Simulation summary

| Formula | Case | Functional | Remark | Result |
|---|---|---|---|---|
| F-covered monoclinic HfO2(-111), 18.3 F atoms/nm² | ligand transfer F* + In(CH3)3 → CH3* + InF(CH3)2, which hands CH3 to a top Hf atom (originally bonded to 5 F and 3 O), surface unit cell of 1.31 nm² | HSE06-D3(BJ)//r²SCAN+rVV10 | not checked against measurements; the starting site has a lower form; the surface is metastable, as it has a lower form | adsorption energy before reaction (negative if bound) -0.71 eV; energy of reaction between the separated reactants and the separated products 0.99 eV; reaction energy from the separated reactants to the adsorbed products, before desorption -1.19 eV; product desorption energy 2.18 eV |
| an extra Co atom in organosilicate glass (SiCOH) with one methyl group to three Si | charge +1, mean over cells' lowest sites | r2SCAN meta-GGA | the glass is a bond-switching model | q_Bader(Co) 0.82 e; net magnetic moment (spin) 2 μ_B |
| adsorbed F atom on the Rh(111) surface | 3 F adatoms per cell (5.3 nm⁻²), the most weakly bound one in its preferred site while the rest remain adsorbed | rev-vdW-DF2 | - | lowest of the three vibrational frequencies of F (host atoms fixed) 98 cm-1; middle of the three vibrational frequencies of F (host atoms fixed) 102 cm-1; frequency ν of the stiffest of the three localized F modes with the host held fixed 331 cm-1 |
| amorphous gallium zinc oxide with an atomic Ga:Zn ratio of 1:1 | O atom (bonded to 3 Ga; 2.96 Å from the defect) at an O vacancy with one H 3.9 Å away (charge -1; as H on metal; the missing O was bonded to 3 Ga; the metals nearest to the vacant site are Ga at 1.3 Å, Ga at 1.5 Å, Zn at 1.8 Å, Zn at 3.2 Å and Zn at 3.3 Å) | r2SCAN meta-GGA | not checked against measurements; a learned potential made the glass; metals trap two of the electrons; without the cell's charged background, about 0.2 eV higher per unit of positive charge; with the core hole its sign may differ | ΔEB(O 1s, initial state) with respect to the pristine-film O average 0.27 eV; initial-state oxygen 1s core-electron binding energy minus that of the same atom without the defect -0.11 eV |